Calculated properties

DFT-r2SCAN predicts that Y4Ni3C5 (C2/m) has a density of 5.61 g/cm³, an energy above competing phases of 49 meV/atom, a cohesive energy of 6.12 eV/atom and a states at Fermi level of 0.44 per eV per atom.
r2SCAN+rVV10 predicts that InSb2Se3 (C2/m) has a density of 5.56 g/cm³, an energy above competing phases of 88 meV/atom, a cohesive energy of 3.05 eV/atom and a states at Fermi level of 0.01 per eV per atom.
DFT-r2SCAN gives Sr2CoO4 (I4/mmm) a density of 5.54 g/cm³, an energy above competing phases of 18 meV/atom, a cohesive energy of 5.11 eV/atom and a states at Fermi level of 0.29 per eV per atom.
DFT-r2SCAN predicts that thortveitite-type Sc2Ge2O7 has a density of 4.19 g/cm³, an energy above competing phases of 17 meV/atom and a cohesive energy of 5.97 eV/atom.
DFT-r2SCAN gives Ti3Tc2Al (Fd-3m) a density of 6.36 g/cm³, an energy above competing phases of 264 meV/atom, a cohesive energy of 5.35 eV/atom and a states at Fermi level of 1.18 per eV per atom.
DFT-r2SCAN predicts that Cs2CuF6 (I4/mmm) has a density of 4.14 g/cm³, an energy above competing phases of -44 meV/atom and a cohesive energy of 3.39 eV/atom.
DFT-r2SCAN predicts that Nb2Ru3Pt3 (Pmmm) has a density of 14.93 g/cm³, an energy above competing phases of -25 meV/atom, a cohesive energy of 6.64 eV/atom and a states at Fermi level of 0.44 per eV per atom.
r2SCAN+rVV10 gives ordered AgAlTe1.5S0.5 (C2) a density of 5.14 g/cm³, an energy above competing phases of 37 meV/atom and a cohesive energy of 3.55 eV/atom.